We ran RPBE on rescaled r²SCAN geometries on the complex of two magnesium atoms replacing two copper atoms in cubic Cu (Fm-3m) (108 atoms in the defect-free supercell) (remark: the same calculation in r2SCAN missed its lab check on indium's pairs in Cu and Ag) and found that its E_bind for the most energetically favourable geometry found (positive if bound) is 0.027 eV.
We ran HSE on the sulfur-beryllium pair (S_C–Be_C) in diamond (C) (lowest-energy configuration for each charge state) and found that its ΔEf (q = 0) at a hydrostatic volume change ΔV/V0 = -1.5% is 448 meV, its ΔEf (q = 0) at a hydrostatic volume change ΔV/V0 = +1.5% is -441 meV, its change in defect formation energy at -2% biaxial strain in the (001) plane, most favorable orientation, charge state 0 is 1048 meV, its change in defect formation energy at +2% biaxial strain in the (001) plane, most favorable orientation, charge state 0 is -1036 meV, its E_form(ε = -1%) − E_form(ε = 0), uniaxial σ ∥ [110], q = 0, lowest-energy orientation is 229 meV and its E_form(ε = +1%) − E_form(ε = 0), uniaxial σ ∥ [110], q = 0, lowest-energy orientation is -287 meV.